Computed values

Task: estimate the rev-vdW-DF2 result for *HCOOH → *HCOO + *H on Mo(110) predosed with bromine to 5.3 atoms nm⁻² (slab cell with a surface area of 1.12 nm²) (remark: the layer rearranges into a higher form than its reference, and a lower one may exist).
Answer: d(O–H) at the transition state for the bond being cleaved 1.29 angstrom, magnitude of the imaginary frequency at the transition state in the rigid-slab approximation 1164 cm^-1, net Bader charge on the adsorbate in the activated complex -0.47 e and ΔZPE‡ (forward) -0.16 eV

Q: What does rev-vdW-DF2 give for the Langmuir–Hinshelwood step HCOOH* + Cl* → HCOO* + HCl* on the (111) surface of Rh precovered with 6.0 Cl per nm² (slab cell with a surface area of 1.01 nm²)?
A: The d(O–H) at the transition state for the bond being cleaved is 2.56 angstrom, the length of the forming H-Cl bond in the transition state is 1.31 angstrom, the magnitude of the imaginary frequency at the transition state in the rigid-slab approximation is 268 cm^-1, the net Bader charge on the adsorbate in the activated complex is -0.39 e and the ΔZPE‡ (forward) is -0.10 eV.

Q: What does rev-vdW-DF2 give for *CH3CH2OH → *CH3CH2O + *H on Ir(111) predosed with fluorine to 11.6 atoms nm⁻² (slab cell with a surface area of 1.03 nm²)?
A: The d(O–H) at the transition state for the bond being cleaved is 1.44 angstrom, the magnitude of the imaginary frequency at the transition state in the rigid-slab approximation is 1106 cm^-1, the net Bader charge on the adsorbate in the activated complex is 0.17 e and the ΔZPE‡ (forward) is -0.22 eV.

Q: What does rev-vdW-DF2 give for the reaction CH2OH* → HCHO* + H* on Ru(10-11)?
A: The d(O–H) at the transition state for the bond being cleaved is 1.36 angstrom, the magnitude of the imaginary frequency at the transition state in the rigid-slab approximation is 1338 cm^-1, the net Bader charge on the adsorbate in the activated complex is -0.43 e and the ΔZPE‡ (forward) is -0.22 eV.